With PET-OMat-S (machine-learned potential), we obtain for a neutral vacant Sn site in Nb6PbSn intermetallic [Pm-3, no. 200] (supercell size: 32 atoms, reference: pure elements) a defect formation energy of 4.2 eV.

With PBE, we obtain for a neutral O interstitial defect in α-germanium nitride (N-rich limit, 28-atom supercell) (remark: doubtful: it includes the strain energy of another functional's geometry) a defect formation energy of 1.2 eV.

Calculations on a neutral Sn vacancy (site 1 of 2) in Sn2GeSiO8 [Cmm2] (24-atom cell, from the pure elements) with PBEsol yield a defect formation energy of 10.6 eV.

With MACE-MPA-0+D3(BJ) (machine-learned potential), we obtain for a neutral S vacancy (site 2 of 4) in WMo3S4Se4 [P3m1] (36-atom cell, from the pure elements) a defect formation energy of 3.1 eV.

Calculations on a neutral P vacancy (next to 3 Al and 1 In) in In2AlP3 [P3m1] (24-atom cell, from the pure elements) with PBEsol (remark: doubtful: it includes the strain energy of another functional's geometry) yield a defect formation energy of 3.4 eV.

Calculations on a neutral Ge vacancy (4-fold site) in CaBe2Ge2 [P4/nmm] (30-atom cell, from the pure elements) with PBE yield a defect formation energy of 0.8 eV.

With PBE, we obtain for a neutral O interstitial in GeSi3O8 [Cmmm] (24-atom cell, from the pure elements) (remark: doubtful: it includes the strain energy of another functional's geometry) a defect formation energy of 5.0 eV.

Calculations on a neutral vacant Se site in pyrite-type palladium diselenide (Pd-rich limit, 24-atom supercell) with PBEsol yield a defect formation energy of 0.7 eV.

With PBE, we obtain for a neutral vacant Bi site in NiAs-type platinum monobismuthide [P63/mmc, no. 194] (Bi-rich limit, 48-atom supercell) (remark: doubtful: it includes the strain energy of another functional's geometry) a defect formation energy of 1.4 eV.

Calculations on a neutral Cd-on-Zn antisite defect in ZnMgCd2S3Te [Pm, no. 6] (supercell size: 32 atoms, reference: pure elements) with PBE+D3 (remark: doubtful: it includes the strain energy of another functional's geometry) yield a defect formation energy of 0.4 eV.

Calculations on a neutral Sn-on-Ge antisite defect (next to 1 S and 5 Se) in SnGeSSe3 [Pm, no. 6] (supercell size: 24 atoms, reference: pure elements) with PBE+D3(BJ) yield a defect formation energy of -0.6 eV.

With PBEsol, we obtain for a neutral vacant C site in 2H-silicon carbide (C-rich limit, 36-atom supercell) (remark: doubtful: it includes the strain energy of another functional's geometry) a defect formation energy of 4.6 eV.

With PBE+D3(BJ), we obtain for a neutral Cd vacancy (site 2 of 2) in Cd6ZnS7 [R3] (28-atom cell, from the pure elements) (remark: doubtful: it includes the strain energy of another functional's geometry) a defect formation energy of 4.0 eV.

Calculations on a neutral Li interstitial defect in strontium titanate (SrTiO3) [P4mm, no. 99] (supercell size: 40 atoms, reference: pure elements) with MACE-MPA-0 (machine-learned potential) yield a defect formation energy of 0.5 eV.

Calculations on a neutral vacant Ga site in YGa2 intermetallic [P6/mmm, no. 191] (Y-rich limit, 24-atom supercell) with PET-OMat-S (machine-learned potential) yield a defect formation energy of 0.5 eV.

With PBE, we obtain for a neutral Ca-on-Pd antisite defect (next to 6 Ca and 3 Pb) in CaPdPb intermetallic [P-62m, no. 189] (supercell size: 27 atoms, reference: pure elements) (remark: doubtful: it includes the strain energy of another functional's geometry) a defect formation energy of 2.1 eV.